{"formula": "interstitial C near the interface of SiO2 on the polar faces of 4H-SiC (model 3)", "case": "4.8 Å into the amorphous SiO2 from interface 1, the Si face, (0001), of 4H-SiC against SiO2, bonded to 1 O + 1 Si at charge +2, bonded to 1 O + 2 Si at charge -2", "xc": "HISS", "remark": "one site in one model; a metastable level in HSE06; includes a wider rearrangement of the stack; the defect moves or rebonds away from this site; its depth differs with its charge; the same calculation in HSE06 missed its lab check", "position of the +2/+1 charge transition level relative to the valence-band maximum of 4H-SiC [eV]": 1.20, "position of the +1/0 charge transition level relative to the valence-band maximum of 4H-SiC [eV]": 0.16}
{"formula": "interstitial carbon near the 4H-SiC(0001)/Al2O3 interface", "case": "depth 3.1 Å in the amorphous Al2O3 from interface 1 with the Si-face (0001) 4H-SiC, bonds to 1 Al and 2 O when charged +2, to 4 Al when charged -4", "xc": "r2SCAN meta-GGA", "remark": "one site in one model; a metastable level in HSE06; includes a wider rearrangement of the stack; the defect moves or rebonds away from this site; its depth differs with its charge; the same calculation in HSE06 missed its lab check", "position of the -2/-3 charge transition level relative to the valence-band maximum of 4H-SiC [eV]": 0.77}